Compound & Case & Method & Remark & Result \\
\hline
adsorbate-free Si(001)-(2x1) & band of the bend of GeH bonded to Ge and two Si (2 modes per cell) at the reacting site after the step SiH2Cl2(g) → SiHCl2* + H* (at the two atoms of one dimer (bare Ge and bare Ge)), 2.4 nm² cell & DFT (PBEsol) & not checked against measurements; the product may have lower forms; rough, from few k-points & integrated IR absorption intensity per cell, summed over both in-plane polarisations 550 km/mol \\
amorphous InGaZnO$_{4}$ cooled from the melt at 270 K/ps & O atom (bonded to 2 In and 1 Zn; 3.21 Å from the defect) at an O vacancy (charge +2; the missing O was bonded to 2 In and 1 Ga; nearest metals Ga at 2.1 Å, In at 2.4 Å, In at 2.8 Å, Ga at 3.5 Å and In at 3.8 Å) & r2SCAN meta-GGA & such values missed their lab check; a learned potential made the glass; includes a lasting rearrangement of the glass; the sign means little, as η is near 1 & ¹⁷O quadrupolar coupling constant C_Q 5.53 MHz; η$_{Q}$ 0.94 \\
gas-phase dissociative ionization e⁻ + InMe(NiPr2) → InMe⁺ + NiPr2 + 2 e⁻ & - & B2GP-PLYP-D3(BJ)//ωB97X-D3(BJ) & not checked against measurements & minimum energy thermochemically required for the reaction at 0 K 8.40 eV \\
amorphous HfO2 with 6.7 OH per nm² & reaction O-H* + Hf(NMe2)4 → O-Hf(NMe2)3* + HNMe2 (Hf(NMe2)4 = tetrakis(dimethylamido)hafnium) at a full inhibitor layer of pivalic acid (bound by tBuCOOH + OH* → C5H9O2* + H2O; 3.3 per nm²), less one molecule per cell,, 1.19 nm² cell & r2SCAN+rVV10 & one patch of a glass that a learned potential made & H–N distance between the reacting atoms in the transition state 1.05 Å; Hf–O distance between the reacting atoms in the transition state 3.07 Å; O–H distance between the reacting atoms in the transition state 1.66 Å; Hf–N distance between the reacting atoms in the transition state 2.26 Å \\
the reaction MoO2Cl2* → MoO2Cl* + Cl* on Mo(110) precovered with 7.1 NH per nm² & 1.12 nm² cell & harmonic transition-state theory on rev-vdW-DF2 & this method missed its lab check on clean surfaces' barriers; the layer has a lower arrangement that the search missed; the layer rearranges into a higher form than its reference, and a lower one may exist; the search may have missed a lower arrangement of the layer; may be too fast, as any rise to the separated fragments isn't counted & log10(s$_{r}$) at 300 °C, with s$_{r}$ the reactive sticking coefficient without blocking by the layer 0.0 \\
AlCl3 adsorbed on α-quartz SiO2(0001) with 9.7 F per nm² & coverage 0.70 per nm², intact & HSE06-D3//r2SCAN+rVV10 & not checked against measurements; counts from the monomer, though the vapour can be largely dimers & adsorbate binding energy E$_{b}$ (more negative = stronger binding) -0.69 eV \\
amorphous In-Ga-Zn oxide (In:Ga:Zn = 1:1:4) & Zn atom (bonded to 5 O; to 4 O without the defect; 2.50 Å from the defect) at an O vacancy holding two H (charge +2; as one H on metal and a hydroxyl; the missing O was bonded to 4 Zn; nearest metals Zn at 2.0 Å, Zn at 2.3 Å, Zn at 2.3 Å, Zn at 2.3 Å and Zn at 3.5 Å) & HSE06 on r2SCAN geometries & such values missed their lab check; a learned potential made the glass & ⁶⁷Zn quadrupole coupling C_Q (eQV_zz/h) -14.0 MHz \\
amorphous In-Ga oxide (In:Ga = 3:1) & O atom (bonded to 2 In and 1 Ga; 3.09 Å from the defect) at interstitial H (charge -1; as a hydroxyl; nearest metals In at 2.6 Å, In at 2.7 Å, In at 2.8 Å, In at 2.9 Å and In at 3.1 Å) & r2SCAN meta-GGA & not checked against measurements; a learned potential made the glass; it may ionize in a larger cell; metals trap two of the electrons, and in HSE06 such forms are almost never as stable as charge +1; without the cell's charged background, about 0.2 eV higher per unit of positive charge; with the core hole its sign may differ & initial-state ΔBE(O 1s) vs. the O mean in the defect-free film -0.30 eV; change in the atom's initial-state O 1s binding energy on introducing the defect -0.13 eV \\